Compound	Symmetry	Functional	Result
Ba3Lu2O5Se	P4/mmm	HSE06	calculated smallest valence-to-conduction band separation at the same k-point 3.66 eV; calculated SOC-corrected band gap 3.52 eV; calculated min. direct gap (incl. SOC) 3.52 eV
RhIr2Zn3Ga3	P-62m	r2SCAN	resistivity × MFP, worst axis 19.2 ×10⁻¹⁶ Ω m²